monoclinic Gd2 Ir1 O5 (No. 12)
functional: r2SCAN+rVV10
remark: the magnetic order is undecided
magnetization M: 0.0 μB per atom

Sr2Co2ScN3 (P2/m)
functional: r²SCAN
ρ: 4.84 g/cm3
decomposition energy (negative if stable): 107 meV per atom
atomisation energy per atom: 4.81 eV per atom

rhombohedral Hf1 P2 S6 (No. 146)
functional: r2SCAN+rVV10
formation energy per atom: -0.8 eV per atom

monoclinic As1 Nb1 S5 (No. 12)
functional: r2SCAN+rVV10
calculated E_gap: 0.3 eV

rhombohedral Cl12 Cs1 Ga3 Te8 (No. 155)
functional: r2SCAN+rVV10
atomic volume: 35 Å³ per atom

orthorhombic Ag1 Fe1 Li1 Nb1 O5 (No. 29)
functional: r²SCAN
shear modulus G: 28 GPa
Young's modulus E: 78 GPa

monoclinic Ag2 F6 Na1 (No. 15)
functional: r²SCAN
largest site-resolved magnetic moment: 0.43 Bohr magnetons
magnetic polarization J: 0.00 T
ferromagnetic stabilization energy relative to the lowest competing magnetic order: -18 meV per magnetic atom

LaHfSbO5 (P2)
functional: r2SCAN+rVV10
ρ: 7.29 g/cm3
decomposition energy (negative if stable): 50 meV per atom
atomisation energy per atom: 6.59 eV per atom

orthorhombic Ni1 Si1 V1(001) slab (No. 62)
functional: r²SCAN
surface energy σ: 2.5 J m⁻²

cubic Co1 Mg2(110) slab (No. 225)
functional: r²SCAN
surface energy σ: 0.2 J m⁻²

monoclinic Cu1 Ga5 O8 (No. 11), non-spin-polarized
functional: r²SCAN
formation energy per atom: -1.9 eV per atom

Cs9In5Si7O26 (P1)
functional: r2SCANh
formation energy per atom: -2.4 eV per atom

orthorhombic Ag3 Ba1 P1 (No. 63)
functional: r²SCAN
atomic volume: 23 Å³ per atom

trigonal Ag1 Sb2 Ta1 Te6 (No. 164)
functional: r2SCAN+rVV10
formation energy per atom: -0.1 eV per atom

rhombohedral Br3 Li1 Sn1 (No. 161)
functional: AFQMC on cohesion (against r2SCAN+rVV10)
AFQMC correction to the cohesive energy: 0.02 eV per atom

tetragonal F16 Rb3 Rh4 (No. 115)
functional: r²SCAN
largest site-resolved magnetic moment: 0.14 Bohr magnetons
magnetic polarization J: 0.03 T
magnitude of the spin polarisation of the Fermi-level density of states: 98 %
ferromagnetic stabilization energy relative to the lowest competing magnetic order: 10 meV per magnetic atom

cubic Po1 Se3 Sn4(211) slab (No. 221)
functional: r2SCAN+rVV10
remark: perhaps lowered by a distortion
surface energy σ: 0.3 J m⁻²

Mg3IrO5 (Pmn21)
functional: r²SCAN
formation energy per atom: -2.3 eV per atom

hexagonal As2 Fe6 Si1 (No. 189)
functional: r²SCAN
largest site-resolved magnetic moment: 2.81 Bohr magnetons
magnetic polarization J: 1.44 T
magnitude of the spin polarisation of the Fermi-level density of states: 39 %
ferromagnetic stabilization energy relative to the lowest competing magnetic order: 4 meV per magnetic atom

monoclinic Ir2 O7 V1 (No. 14)
functional: PET-MAD, harmonic, on a structure that the potential relaxed and DFT didn't
lowest Γ-point optical phonon frequency from a machine-learned potential (negative if imaginary): 44 cm^-1
highest zone-centre mode wavenumber from an ML force field neglecting LO/TO splitting: 866 cm^-1
phonon ω_min over cell-doubling q (ML potential, < 0 if imaginary): 24 cm^-1
wavenumber of the largest imaginary mode from a machine-learned force field (written as negative, 0 if absent): 0 cm^-1
highest phonon frequency from a machine-learned interatomic potential: 886 cm^-1
average phonon frequency from a machine-learning interatomic potential: 407 cm^-1

cubic Fe3 Mg1 Ni4 Sb4 (No. 215), u: 6.2, double counting: fixed, bands: r2scan, kelvin: 600
functional: r2SCAN+DMFT at 600 K with U = 6.2 eV and a fixed double counting
percentage of magnetic-ion-derived states at the poorer edge of the DMFT gap E_g, reported as 0 if E_g is zero or set by a wide band: 0.00 %

triclinic Ba3 Fe1 N5 W1 (No. 2)
functional: r²SCAN
formation energy per atom: -1.0 eV per atom

rhombohedral As1 Ca4 Ga5 (No. 166)
functional: r²SCAN
ρ: 3.66 g/cm3
decomposition energy (negative if stable): 225 meV per atom
atomisation energy per atom: 3.11 eV per atom
electronic DOS g(E_F): 0.32 per eV per atom

tetragonal Mn2 Mo1 O5 (No. 141)
functional: r2SCAN+U
magnetization M: 0.0 μB per atom